Calculated properties

We ran r²SCAN on Gd2CO (R-3m) and found that its volumetric mass density is 8.89 g/cm3, its signed distance to the hull of all other phases (positive above) is 17 meV per atom, its crystal binding energy relative to isolated atoms is 6.43 eV per atom and its electronic density of states at the Fermi level N(EF) is 0.07 per eV per atom.
We ran r²SCAN on Nd2MoO4(SeO3)2 (P-1) (remark: 4f moments left out) and found that its magnetization M is 0.00 μB per atom.
When ZrMn6P4 (P-6m2) is calculated with GGA-PBE, the magnetization M is 0.66 μB per atom.
We ran r²SCAN on Rb2LaLuO4 (P2/m) and found that its formation energy from the elements is -2.86 eV per atom.